First-principles data

Ca on Ga's site next to Mn on Ga's site in wurtzite GaN (space group P63mc) (charge -1, spin 2, about Cs symmetry, nucleus: Ga with 4 N at 1.94 to 1.95 Å, 3.12 Å from the atom with the most spin, mean of 2 alike) was studied in r2SCAN on HSE06 geometries, where its local spin population from Voronoi analysis equals 0.004 electrons.
Within DFT (r2SCAN), amorphous indium-zinc oxide (1:2 In:Zn) (in the absence of defects) (remark: such values missed their lab check; a learned potential made the glass) is found to have a mean size of the quadrupole coupling C_Q of ⁶⁷Zn, highest of 7 quenched samples of 22.1 MHz and a 1σ spread in mean magnitude of C_Q for ⁶⁷Zn between 7 independently quenched samples of 1.0 MHz.
CH3 adsorbed on Ru(0001) precovered with 1.9 (Cp) per nm² (1.59 nm² cell) was studied in rev-vdW-DF2, where its adsorbate net charge from Bader charge analysis equals -0.34 e, its Δφ on adsorption equals -0.13 eV and its highest harmonic wavenumber of the adsorbate equals 2808 1/cm.
Within r2SCAN ΔSCF on r2SCAN+rVV10 geometries, an O atom (bonded to 3 Pt of the surface) of reacted N2O (split into N2 (on Pt) and O (on Pt)) on clean Pt(111) surface (adsorbed at an areal density of 0.94/nm²) (remark: other products may be lower) is found to have an O 1s core-level binding energy (CLBE, Fermi-level reference, aligned to one measured peak) of 529.93 eV.
The reaction N(surface) + 2 H2O(g) → 2 O(surface) + NH3(g) + 1/2 H2(g) on initially bare c-TaN(100), with 10.4 N per nm² each exchanged for 2 O (surface unit cell of 0.77 nm²) was studied in RPBE//r2SCAN+rVV10 (remark: not checked against measurements; a rebuilt layer, which a real surface needn't reach; r2SCAN+rVV10's magnetism here may be an artefact; the slab may be too thin; the starting surface has a lower form), where its ΔE_r averaged over coverage from 0 to this value equals -2.30 eV and its mean energy change of the reaction on going from 7.8 nm⁻² to this coverage equals -1.66 eV.
Within LAK on r2SCAN geometries, a Zn atom (bonded to 4 O at 1.86 to 2.11 Å) in amorphous gallium-zinc oxide (1:2 Ga:Zn) (defect-free quenched configuration #5) (remark: such values missed their lab check; a learned potential made the glass) is found to have a ⁶⁷Zn NMR quadrupolar coupling parameter C_Q of 34.3 MHz.
Within r2SCAN+rVV10, a regular Si-O bond near the Si4O5N2/Si(001) interface (1.3 Å into the Si from interface 2, total charge 0, reaction: Si-O + H2 → Si-H + H-O) (remark: one path at one site in one model; not checked against measurements) is found to have an E_TS − E_IS of 1.14 eV, an E_a,rev of 1.09 eV and a reaction energy (negative = exothermic) of 0.04 eV.
Within r2SCAN ΔSCF, a Zn atom (neighbours O at 1.96, 1.97, 2.01 and 2.02 Å; nearest metal Zn at 2.75 Å; 2.35 Å from the defect) at interstitial H (charge +1; as a hydroxyl; nearest metals Zn at 2.3 Å, In at 2.6 Å, In at 2.7 Å, In at 2.7 Å and In at 2.8 Å) in amorphous indium-zinc oxide (2:1 In:Zn) (remark: not checked against measurements; a learned potential made the glass; the structure isn't a minimum in HSE06; without the cell's charged background, about 0.2 eV higher per unit of positive charge) is found to have a Zn 2p binding energy relative to the average for zinc in the defect-free film of 0.38 eV.
An O atom (bonded to 2 Ga and 1 Zn; 3.81 Å from the defect) at an O vacancy with one H 4.0 Å away (charge -1; as H on metal; the missing O was bonded to 2 Ga and 2 Zn; the metals nearest to the vacant site are Ga at 1.3 Å, Zn at 1.8 Å, Zn at 2.0 Å, Zn at 3.1 Å and Ga at 3.6 Å) in amorphous In-Ga-Zn oxide (In:Ga:Zn = 1:3:6) was studied in DFT (r2SCAN) (remark: not checked against measurements; a learned potential made the glass; metals trap two of the electrons, and in HSE06 such forms are almost never as stable as charge +1; includes a lasting rearrangement of the glass; without the cell's charged background, about 0.2 eV higher per unit of positive charge; with the core hole its sign may differ), where its initial-state O 1s core-level shift (CLS) from the mean O binding energy in the defect-free film equals -0.04 eV and its O 1s binding energy shift in the initial-state approximation, relative to the same atom without the defect equals -0.09 eV.
a 3-atom Mo cluster on bare IrO2(110) (lowest form found, unreacted with the surface) was studied in RPBE (remark: the same calculation in r2SCAN+rVV10 missed its lab check; may include a change of the surface itself; rests on an intact structure that is metastable against reacting with the surface; the thin slab distorts), where its cluster binding energy per atom vs. separated adatoms on the surface (positive = bound) equals 0.42 eV, its dissociation energy for loss of one atom as an isolated adatom equals 0.32 eV, its formation energy per atom relative to the bulk metal equals 0.91 eV and its cluster binding energy per atom with respect to atoms in vacuum (> 0 if bound) equals 4.74 eV.
gaseous LaH(tBu)2⁻ (doublet, rearranged, anion of: bis(tert-butyl)hydridolanthanum) was studied in ωB97X-D3(BJ), where its Hirshfeld atomic charge of La equals 0.08 e and its spin population (Hirshfeld) of the lanthanum atom equals 0.85.
Within DFT (r2SCAN), a Ga atom (bonded to 4 O; 3.59 Å from the defect) at an O vacancy holding two H (charge 0; as two H on metals; the missing O was bonded to 3 Ga; nearest metals Ga at 1.7 Å, Ga at 2.1 Å, Ga at 2.9 Å, Ga at 3.2 Å and Ga at 3.5 Å) in non-crystalline Ga2O3 (remark: not checked against measurements; a learned potential made the glass; with the core hole its sign may differ) is found to have an initial-state Ga 1s core-level shift (CLS) from the mean Ga binding energy in the defect-free film of 0.42 eV and a Ga 1s binding energy shift in the initial-state approximation, relative to the same atom without the defect of 0.04 eV.
Within rev-vdW-DF2, Al(C2H5)2 on Al/Ru-terminated RuAl(110) is found to have an adsorbate net charge from Bader charge analysis of 0.70 e, a ΔΦ (after minus before adsorption) at one adsorbate per 1.01 nm² of -0.48 eV and a highest harmonic wavenumber of the adsorbate of 2982 1/cm.
aqueous-phase [Zn(C5H7NO4)(H2O)3] (trigonal bipyramidal, singlet, ligand bound by 1 amine N and 1 carboxyl O; ligand, in any protonation state: L-glutamate) was studied in ωB97M-V/SMD//B3LYP-D4 with no outer waters, where its Wiberg bond order of the Zn–O(carboxyl) bond equals 0.13, its WBI(Zn–N_amine) equals 0.18, its lowest Zn–OH2 Wiberg bond index equals 0.10 and its maximum Zn–OH₂ Wiberg bond index equals 0.15.
Within rev-vdW-DF2, the reaction Mo(CH2CHCH2)Cp(CO)2* → Mo(CH2CCH2)Cp(CO)2* + H* on Mo(321) precovered with 10.8 NH per nm² (1.67 nm² surface supercell) (remark: this method missed its lab check on clean surfaces' barriers; the clean surface was searched harder than the layer; it binds differently on the clean surface) is found to have a transition-state energy relative to that on the clean surface, both referenced to the gas phase of 5.34 eV.
An In atom (neighbours O at 2.11, 2.18, 2.22, 2.32 and 2.50 Å; H at 1.75 Å; nearest metal In at 3.17 Å; 1.75 Å from the defect) at interstitial H (charge -1; as H on metal; nearest metals In at 1.8 Å, In at 2.1 Å, In at 2.8 Å, Ga at 3.1 Å and In at 3.2 Å) in In-Ga-Zn oxide (amorphous, 2:1:1 metal atomic ratio) was studied in LAK ΔSCF on r2SCAN geometries (remark: not checked against measurements; a learned potential made the glass; usually not the lowest form at this charge; without the cell's charged background, about 0.2 eV higher per unit of positive charge), where its In 3d binding energy relative to the average for indium in the defect-free film equals -0.11 eV.
the loss of one Cl atom from adsorbed RhCl3 to the Rh(111) surface, leaving RhCl2* and Cl*, at a NH precoverage of 7.9 per nm² (1.01 nm² surface supercell) was studied in rev-vdW-DF2 (remark: this method missed its lab check on clean surfaces' barriers; the layer rearranges into a higher form than its reference, and a lower one may exist), where its forward activation barrier from the adsorbed reactant equals 0.34 eV and its apparent activation barrier, referenced to the gas-phase reactant equals -3.46 eV.
An O atom (bonded to 1 In and 2 Ga; 1.96 Å from the defect) at interstitial H (charge +1; as a hydroxyl; nearest metals In at 2.5 Å, In at 2.6 Å, In at 2.7 Å, Ga at 2.8 Å and Ga at 2.8 Å) in amorphous indium-gallium oxide (1:1 In:Ga) was studied in LAK on r2SCAN geometries (remark: such values missed their lab check; a learned potential made the glass; includes a lasting rearrangement of the glass), where its nuclear quadrupole coupling constant C_Q of ¹⁷O equals 4.17 MHz.
The reaction Sc(CH3COO)2* + F* → Sc vacancy + ScF(CH3COO)2(g) at a top Sc atom (originally bonded to 5 F) on ScF3(100) surface at its five-coordinated site (surface unit cell of 1.62 nm²) was studied in rev-vdW-DF2//r2SCAN+rVV10 (remark: not checked against measurements; a state may be metastable; includes a rearrangement of the surface; the vacancy's form may be peculiar to r2SCAN+rVV10), where its etch product desorption energy equals 5.30 eV.
Within DFT (r2SCAN), an O atom (bonded to 4 In; 3.70 Å from the defect) at an O vacancy holding one H (charge +1; as H on metal; the missing O was bonded to 3 In; nearest metals In at 2.1 Å, In at 2.2 Å, In at 2.3 Å, In at 3.1 Å and In at 3.2 Å) in non-crystalline In2O3 (remark: such values missed their lab check; a learned potential made the glass) is found to have a nuclear quadrupole coupling constant C_Q of ¹⁷O of -1.86 MHz and an electric field gradient asymmetry parameter of 0.54.
Within r2SCAN-D4/SMD//B3LYP-D4, HF2⁻-induced splitting of Si(GeH3)(OH)F-GeH3 (SiGe model cluster) at its Si–Ge bond under aqueous conditions (extra explicit waters: 3, etchant: 1 M, mechanism: associative) (remark: this method missed its lab check) is found to have a ΔG_RC relative to isolated reactants (T = 25 °C) of 11.1 kJ/mol, a ΔG‡(TS1) vs. separated reactants (Si–F formation, 25 °C) of 21.5 kJ/mol, a ΔG(INT1, adduct) at 25 °C relative to separated reactants of 2.7 kJ/mol, a ΔG of the second intermediate vs. separated reactants (bond broken, new group bound to the center, 25 °C) of 16.8 kJ/mol, a free energy of the third activated complex (H transfer) relative to the sum of the individual reactant free energies at 25 °C of 10.9 kJ/mol and a free energy of the product complex with respect to the isolated reactants at 25 °C of -107.3 kJ/mol.
Within rev-vdW-DF2, the dissociation of adsorbed CHCHCC(O)CH2CH2CC into adsorbed CCHCC(O)CH2CH2CC and H on Ir(100) (remark: not checked against measurements) is found to have a reaction energy with each species adsorbed separately of 0.36 eV.
Within DD-r2SCAN, La on Hf's site next to Y on Hf's site in HfSiO4 (space group I41/amd) (in its lowest form at each charge) (remark: the supercell may bias an open shell's anisotropy; not checked against measurements) is found to have a lowest eigenvalue of the elastic dipole tensor in charge state 0 (positive for lattice expansion) of 40.3 eV, an intermediate principal elastic dipole component, charge 0 (sign convention: positive = expansive) of 40.6 eV and a largest eigenvalue of the defect force-dipole tensor at charge 0 (positive when the defect expands the lattice) of 51.5 eV.
Within optB86b-vdW on r2SCAN geometries, an Os-on-Nb substitution (OsNb) in NbSi2 (space group #180) (remark: not checked against measurements) is found to have a heat of solution of osmium (references: bulk Os and bulk Nb) of 1.28 eV.
Within PBEsol on HSE06 geometries, an interstitial Rh atom (Rh_i) in 4H-CSi (4H polytype, charge +2, spin 1/2, about Cs symmetry, nucleus: Si with 4 C at 1.87 to 1.90 Å, 4.02 Å from the atom with the most spin, mean of 2 alike) (remark: the isotropic part lacks core polarization) is found to have an isotropic part of the ²⁹Si hyperfine tensor of -10.9 MHz and an anisotropic ²⁹Si hyperfine constant b (A∥ = a + 2b) of -1.53 MHz.
Within rev-vdW-DF2, interstitial C in the subsurface of Si-terminated ZrSi2(021) (c < a < b axes, C loading 1.6 atoms/nm², preferred subsurface site, depth 0–2.58 Å) (remark: this method missed its lab check on pure metals; a host atom moved far off its site) is found to have a C absorption energy relative to CH4(g) − 2 H2(g) (negative if exothermic) of 2.09 eV and an energy relative to adsorbed C of 0.66 eV.
Within hybrid DFT (HSE06), a La-on-Zr substitution complexed with a Ta-on-Hf substitution (LaZr–TaHf) in ordered Hf0.5Zr0.5O2 (space group #7) (polar orthorhombic phase, Hf and Zr in alternate (001) planes, charge -1, spin 1/2, about C1 symmetry, nucleus: O with 1 Hf at 2.07 Å, 2 Zr at 2.19 to 2.20 Å and 1 Ta at 2.30 Å, 2.3 Å from the atom with the most spin) is found to have a ¹⁷O A-tensor eigenvalue of smallest magnitude of 2.69 MHz, a ¹⁷O principal hyperfine coupling constant (middle by magnitude) of 4.16 MHz, a ¹⁷O A-tensor eigenvalue of largest magnitude of -6.25 MHz and a core-polarisation term of the isotropic ¹⁷O HFCC of 1.34 MHz.
Within r2SCAN-D4//ωB97X-D3(BJ), the formation of Ru(SiClF2)Cl3 from RuCl4 and SiF2 via gas-phase insertion (remark: the same calculation in ωB97M-V missed its lab check on transition metals' reaction enthalpies; a ground state's spin is unsure) is found to have an enthalpy change of the reaction at 298 K of -287.1 kJ/mol.
Within binary-encounter-Bethe (BEB) theory on G0W0 levels//ωB97X-D3(BJ), gaseous ZnEt(OEt) (name: ethoxo(ethyl)zinc) (remark: this method missed its lab check) is found to have a total electron ionization (EI) cross-section maximum of 16.6 Å².
a Ga dangling bond back-bonded to three N atoms near the SiO2/GaN(1-100) interface (0.7 Å into the GaN from interface 2, total charge 0, reaction: Ga• + H2O → Ga-OH + H) was studied in r2SCAN+rVV10 (remark: one path at one site in one model; a doubtful saddle; no saddle lies above both ends; not checked against measurements), where its saddle-point energy relative to the neutral dangling bond and H2O at infinite separation equals 1.01 eV.
A Zn atom (bonded to 5 O at 2.01 to 2.11 Å) in amorphous In-Ga-Zn oxide (In:Ga:Zn = 3:2:1) (defect-free, quenched sample 7) was studied in LAK on r2SCAN geometries (remark: such values missed their lab check; a learned potential made the glass), where its ⁶⁷Zn NMR quadrupolar coupling parameter C_Q equals 19.1 MHz.
Within DFT-PBEsol, the band of the O-H stretch of OH bonded to Ru and Si (one mode per cell) at the reacting site after the step O-Ru(C5H5)* + HCOOH → O-Ru(O2CH)* + CpH (earlier: RuCp2 binds at O-H and loses Cp as CpH) on α-cristobalite SiO2(101) with 4.9 single silanols per nm² (1.6 nm² cell) (remark: such values missed their lab check in r2SCAN+rVV10; the product may have lower forms) is found to have a harmonic normal-mode frequency of 3659 1/cm.